DFT results

We ran rev-vdW-DF2 on r2SCAN+rVV10 geometries on one Ca atom on free-standing monolayer 1T-HfS2 with one S vacancy in the upper face (remark: the same calculation in r2SCAN+rVV10 missed its lab check) and found that its saddle-point energy for permeation relative to the free atom is -0.30 eV and its energy difference between the penetration transition state and an adatom on the pristine sheet, positive if the transition state is higher is 3.17 eV. When an orthorhombic (Pca2_1) HfO2(001) ferroelectric capacitor with Pt(110) electrodes at zero bias (8 cation planes thick, fcc Pt strained to fit the film, abrupt single-domain model, polarization counted from cubic fluorite, polarized from bottom to top, with one O moved from the film's outermost layer into the electrode at the bottom interface, one per 79 Å², neutral cell) is calculated with r2SCAN+rVV10 (remark: not checked against measurements; the electrode is strained by up to 6.2%; an electrode reconstructed; the defect may be spread over several sites), the number of electrons donated by the defect to the bottom electrode's own atoms (Bader analysis) is 0.09, the defect-induced Bader electron gain of the top electrode's own atoms is -0.08, the Bader charge of the displaced O is -0.80 e and the depth of the moved O inside the electrode, from its first metal plane is 1.30 angstrom. We ran DFT-r2SCAN on a nearest-neighbor Ga_Si–Ga_Si pair in 4H-silicon carbide (P6_3mc, no. 186) (in its lowest form at each charge) (remark: the pair may not be bound; not checked against measurements) and found that its E(−/2−) - E_VBM is 0.86 eV, its linear pressure coefficient of ε(-1/-2) − E_VBM is 4 meV/GPa and its pressure coefficient of EC − ε(-1/-2) is -2 meV/GPa. We ran ωB97M-V/C-PCM//B3LYP-D4 on the aqueous cleavage of the Si-O bond of Si(CH3)2(OH)-OSi(OH)3 (a cluster model of a low-k organosilicate) by OH⁻ with N(CH3)4⁺ (3 further explicit waters, etchant at 1 mol/L, its parts already together, associative path) (remark: this method missed its lab check; the change with temperature is unreliable) and found that its log10(k_Eyring/s⁻¹) per bond at 80 °C with 1 mol/L pre-associated etchant is -0.2. We ran DD-RSH-CAM on Er on Li's site in ferroelectric LiNbO3 (R3c) and found that its emission bandwidth at room temperature for hole capture by a center of charge +1 is 0.66 eV. We ran DFT-r2SCAN on Re on Sn's site in rutile SnO2 (P42/mnm) (net spin 0 μB at charge +3 and 1 μB at charge +2) (remark: one charge would lose its carrier to a band; such values missed their lab check) and found that its emission linewidth at 0 K for electron capture by the +3 charge state is 0.47 eV. We ran r2SCAN molecular dynamics on the Te recoil in antimony(III) telluride (tetradymite structure, bonded to 6 Sb, 140-atom cell at 0 K, at r2SCAN+rVV10's lattice, kicked along [0.09 0.91 -1 -0.23], 41° from pointing at a bonded neighbour, on a line that passes 0.9 Å from the Te atom 4.3 Å ahead) (remark: not checked against measurements) and found that its threshold displacement energy for any permanent damage is 16.4 eV and its displacement threshold energy Ed for creating a Frenkel pair of any atom is 16.4 eV. We ran RPBE//r2SCAN+rVV10 on the ligand transfer F* + HBr → Br* + HF, which hands Br to a top Si atom (originally bonded to 3 O and 1 F) on amorphous SiO2 surface with an F coverage of 4.1 nm⁻² (1.45 nm² cell) (remark: not checked against measurements; one patch of a glass that a learned potential made; the surface is metastable, as it has a lower form) and found that its energy of adsorption before the reaction step (negative if bound) is 0.24 eV, its reaction energy from the separated reactants to the separated products is 0.59 eV, its energy of the adsorbed products relative to the separated reactants, before desorption is 0.62 eV and its desorption energy (E_des) of the gas-phase product is -0.03 eV. When Ba_Si in silicon (charge +1, 1 unpaired electron, Ba relaxed off the site, no free-carrier scattering, 1e20 defects/cm³) is calculated with r2SCAN + T-matrix and Boltzmann transport (remark: this method missed its lab check on dopants that give free carriers; leaves out scattering by the defect's spin or reorientation; rough, as an atom is too loosely held to be harmonic), the mean phonon scattering rate at 1 THz due solely to defect-induced IFC changes is 47 ns⁻¹, the mean phonon scattering rate at 1.5 THz due solely to defect-induced IFC changes is 8.2 ns⁻¹, the mean phonon scattering rate at 2 THz due solely to defect-induced IFC changes is 150 ns⁻¹, the mean phonon scattering rate at 3 THz due solely to defect-induced IFC changes is 160 ns⁻¹, the mean phonon scattering rate at 4 THz due solely to defect-induced IFC changes is 210 ns⁻¹ and the mean phonon scattering rate at 6 THz due solely to defect-induced IFC changes is 170 ns⁻¹. When AlClI2 adsorbed on Al-terminated D023-ZrAl3(110) is calculated with rev-vdW-DF2 (remark: this method missed its lab check; some starts fell apart, so it may be short-lived), the energy of adsorption (negative = exothermic) is -2.53 eV and the ΔEf [Al(s), HCl(g), HI(g), H2(g) reference] is -5.33 eV. When Pd_Ga in gallium(III) phosphide (net spin 2 μB at charge -1 and 1 μB at charge -2) is calculated with DD-r2SCAN (remark: the spin is unsure), the offset ΔQ of the potential energy curve minima for charge states -1 and -2 is 2.25 amu^½ Å and the maximum atomic displacement between charge states -1 and -2 is 0.10 angstrom. We ran DFT-r2SCAN on a Si vacancy with added 3 H near the interface of pseudomorphic Si0.75Ge0.25 on Si(001) (3.4 Å into the Si from interface 1) (remark: one site in one model; this method missed its lab check) and found that its equilibrium Si-H bond length, charge state 0 is 1.480 angstrom, its harmonic Si-H stretching-mode wavenumber (q = 0) is 2215 cm^-1, its anharmonic Si–H stretch-mode frequency at charge state 0 is 2130 cm^-1, its Si-D stretch frequency in the harmonic approximation, charge state 0 is 1594 cm^-1 and its anharmonic Si-D stretch wavenumber at charge state 0 is 1550 cm^-1.